Ta (#229), unsupported nanowire of diameter 0.75 nm with its axis along [111], made, 7 atoms per repeat
functional: r²SCAN
remark: magnetic here, unlike the bulk, perhaps spuriously; functionals differ widely on its moments
highest atom-resolved magnetic moment: 0.30 μB
minimum atomic magnetic moment m<sub>min</sub> (negative when opposite to the largest moment): -0.30 μB
net total of the atom-resolved magnetic moments (7-atom cell): 0.00 μB

Co (#225), unsupported 0.69-nm-thick nanosheet with (100) faces, made, 4 atomic layers
functional: RPBE on rescaled PBEsol geometries
remark: a lower magnetic state may have been missed
highest atom-resolved magnetic moment: 1.86 μB
minimum atomic magnetic moment m<sub>min</sub> (negative when opposite to the largest moment): 1.69 μB
net total of the atom-resolved magnetic moments (4-atom cell): 7.10 μB

RuAl (Pm-3m), free-standing 1.05 nm thick (110) film, 5 atomic layers, with 7.9 H atoms/nm² adsorbed in an ordered layer on the top face
functional: PBEsol on rescaled r2SCAN geometries
remark: functionals differ widely on its moments
highest atom-resolved magnetic moment: 0.00 μB

RuSi (#221), unsupported nanowire of diameter 0.93 nm with its axis along [100], made, 16 atoms per repeat, as Ru8Si8
functional: PBEsol on rescaled r2SCAN geometries
remark: functionals differ widely on its moments; its moments gain little, and may vanish with more k-points
highest atom-resolved magnetic moment: 0.00 μB

TaN (#187), unsupported 1.01-nm-thick nanosheet with (0001) faces, made, 7 atomic layers, both faces Ta-terminated
functional: PBEsol on rescaled r2SCAN geometries
remark: functionals differ widely on its moments
highest atom-resolved magnetic moment: 0.00 μB

RhAl (#221), unsupported nanowire of diameter 0.48 nm with its axis along [100], made, 4 atoms per repeat, as Al2Rh2
functional: PBEsol on rescaled r2SCAN geometries
highest atom-resolved magnetic moment: 0.31 μB
minimum atomic magnetic moment m<sub>min</sub> (negative when opposite to the largest moment): 0.00 μB
net total of the atom-resolved magnetic moments (4-atom cell): 0.62 μB

Mo<sub>2</sub>N (#141), unsupported 0.37-nm-thick nanosheet with (101) faces, made, 6 atomic layers, both faces Mo-terminated and cut 0.94 Å above the next Mo/N layer
functional: RPBE on rescaled r2SCAN geometries
highest atom-resolved magnetic moment: 0.32 μB
minimum atomic magnetic moment m<sub>min</sub> (negative when opposite to the largest moment): 0.00 μB
net total of the atom-resolved magnetic moments (6-atom cell): 0.90 μB

Si (Fd-3m), cleavage through a sheet of Bi on Si sites in the (111) plane, 1.95 Bi per nm² or 1 per 4 primitive cells of the plane, neutral cell, cut between atomic planes 2.36 Å apart
functional: r²SCAN
maximum atomic moment m<sub>max</sub> at a rigid cleavage opening of 1.4 Å: 0.18 μB
maximum atomic moment m<sub>max</sub> at a rigid cleavage opening of 2.2 Å: 0.25 μB
largest magnetic moment on any atom after complete rigid separation: 0.26 μB